Computed values

[rev-vdW-DF2 on r2SCAN+rVV10 geometries] porous organosilicate glass (SiCOH) with a CH3:Si ratio of 2:3 (Si27C18O45H54 model), reaction Si-CH3 + NH3 → Si-NH2 + CH4 of one molecule with one Si-CH3 bond, single typical site: bond length 1.84 Å, Si under attack with 3 O and 1 C neighbors, departing C with 3 H and 1 Si neighbors and angles to the bond of 109°, 111° and 112° (remark: not checked against measurements; the glass is a bond-switching model): energy of the molecule beside the bond before it reacts (relative to the free gas and the empty glass) = -0.36 eV
[PBEsol on r2SCAN+rVV10 geometries] isolated slab with 6 metal-atom layers built from bulk ferroelectric Pca21 ZrO2 in the (100) orientation, polar axis [001], HCl-covered surfaces (1 HCl/26 Å² each) (remark: not checked against measurements): surface energy (mean of both faces, relative to the crystal and free HCl at 0 K) = 0.47 J/m², energy relative to the bulk monoclinic (P21/c) phase and free HCl at 0 K = 178.8 meV per cation, energy of the crystal that it was cut from relative to the bulk monoclinic (P21/c) phase = 52.3 meV per cation, energy change from the bare film (per HCl taken up, negative if favorable) = -1.581 eV
[r²SCAN] V_O near the a-HfO2/a-InGaZnO4 interface, 6.5 Å from interface 2 in a-InGaZnO4, coordinated by 1 Ga, 1 In and 1 Zn (remark: one site in one model; a metastable level in HSE06; the glass itself may hold the carrier; the same calculation in HSE06 missed its lab check): transition level above valence band of amorphous InGaZnO4 (+1/0) = 0.78 eV
[B2GP-PLYP-D3(BJ)//ωB97X-D3(BJ)] gas-phase DI channel e⁻ + TeF5 → 2e⁻ + TeF4⁺ + F (remark: not checked against measurements): thermochemical threshold energy at 0 K = 13.88 eV